DFT (r2SCAN) predicts that NaCuCo2O4 (P-3m1) has a density of 5.84 g/cm³, an energy above competing phases of 2 meV/atom and a cohesive energy of 4.57 eV/atom.
DFT-PBE gives LiSc4Mg5 (P4/mmm) a density of 2.25 g/cm³, an energy above competing phases of 4 meV/atom, a cohesive energy of 2.60 eV/atom and a states at Fermi level of 1.02 per eV per atom.
DFT (r2SCAN) gives YIr2Ga3 (Cmmm) a density of 11.06 g/cm³, a cohesive energy of 5.13 eV/atom and a states at Fermi level of 0.40 per eV per atom.
r2SCAN+rVV10 gives MnCrOCl5 (P1) a density of 3.04 g/cm³ and a cohesive energy of 3.54 eV/atom.